Simulation summary

Crystal & Symmetry & Case & Theory & Remark & Result \\
\hline
Ti4PtLi & P4/mmm & - & HSE06 & doubtful: it relaxed to a cell whose proportions differ from the given one's by over 8% & frequency of the lowest Γ-point optical mode (negative values denote imaginary frequencies) 82.72 cm-1 \\
InGa3NP2As & Pmm2, orthorhombic & -3% isotropic strain within the (001) plane & MACE-MPA-0 (machine-learned potential) & - & frequency of the lowest Γ-point optical mode (negative values denote imaginary frequencies) 64.88 cm-1 \\
Ca2Rh3Ni & R-3m & -1% uniaxial strain along [1-100] & PBEsol & - & frequency of the lowest Γ-point optical mode (negative values denote imaginary frequencies) 101.4 cm-1 \\
SrPt5 & P6/mmm & - & r2SCAN & - & frequency of the lowest Γ-point optical mode (negative values denote imaginary frequencies) 63.54 cm-1 \\
ordered Ga0.8Al0.2As0.6Sb0.4 & R3m, rhombohedral & +1.2% isotropic strain within the (10-10) plane & r2SCAN & - & frequency of the lowest Γ-point optical mode (negative values denote imaginary frequencies) 39.38 cm-1 \\
Sc4InAlN6 & C2/m, monoclinic & - & r2SCAN & - & frequency of the lowest Γ-point optical mode (negative values denote imaginary frequencies) 148.1 cm-1; average lattice thermal conductivity at room temperature 7.877 W/(m K); isotropic average of the lattice thermal conductivity tensor at room temperature in the absence of isotopic disorder 7.880 W/(m K) \\
Zr2AlC & R3m, rhombohedral & - & HSE06 & - & frequency of the lowest Γ-point optical mode (negative values denote imaginary frequencies) 158.8 cm-1 \\
ordered Ge0.5Si0.5S2 & I-4, tetragonal & - & PET-MAD-S 1.6 (machine-learned potential) & - & frequency of the lowest Γ-point optical mode (negative values denote imaginary frequencies) 111.0 cm-1 \\
La2TiNbGe2 & P-4m2, tetragonal & -1% isotropic strain within the (001) plane & PBEsol & - & frequency of the lowest Γ-point optical mode (negative values denote imaginary frequencies) 75.28 cm-1 \\
Y2CBr2 & R-3m, rhombohedral & - & PET-MAD-S 1.6+D3(BJ) (machine-learned potential) & - & frequency of the lowest Γ-point optical mode (negative values denote imaginary frequencies) 80.81 cm-1 \\
iron monoboride & P-6m2, hexagonal & +1.5% isotropic strain within the (11-20) plane & LDA & - & frequency of the lowest Γ-point optical mode (negative values denote imaginary frequencies) 570.4 cm-1 \\
Cs5CuSbAs & R3m, rhombohedral & - & PBEsol & - & frequency of the lowest Γ-point optical mode (negative values denote imaginary frequencies) 30.19 cm-1 \\